compound	symmetry	theory	formation energy from the elements [eV/atom]
LaIrAl5	P4/mmm	r2SCAN+SOC	-0.62
Cd2Zn3O5	R3m	DFT-PBEsol	-1.24